| Compound | Space group | Theory | Remark | Result |
|---|---|---|---|---|
| NaSrSb | P63/mmc | MACE-MPA-0 (machine-learned potential) | without LO-TO splitting | highest Γ-point phonon frequency 147 1/cm |
| In4SnC2Se | P-6m2 | DFT-HSE06 | - | computed band gap 0.00 eV |